DFT results

Within DFT (r2SCAN), Cu [Fm-3m] (under [110] uniaxial compressive stress) (remark: past the first instability in r2SCAN) is found to have a d(Cu–Cu) of the most stretched bond at a compressive strain of 20% of 2.582 Å, a d(Cu–Cu) of the most stretched bond at a compressive strain of 22% of 2.595 Å, a d(Cu–Cu) of the most stretched bond at a compressive strain of 24% of 2.595 Å, a d(Cu–Cu) of the most stretched bond at a compressive strain of 26% of 2.613 Å, a d(Cu–Cu) of the most stretched bond at a compressive strain of 28% of 2.613 Å and a d(Cu–Cu) of the most stretched bond at a compressive strain of 30% of 2.632 Å.